Computed values

At the HSE06 on r²SCAN geometries level, the O atom (of those within 4 Å) whose 1s level changes most at an O vacancy (charge +2) in amorphous InGaZnO4 of low density (5.53 g/cm³) (remark: such values missed their lab check; a learned potential made the glass; some sites include a lasting rearrangement of the glass) shows a size of the quadrupole coupling C_Q of ¹⁷O (mean over the 4 sites where it's bonded to 1 In, 1 Ga and 1 Zn) of 4.94 MHz and a size of the quadrupole coupling C_Q of ¹⁷O (mean over the 4 sites where it's bonded to 1 In, 1 Ga and 2 Zn) of 3.27 MHz.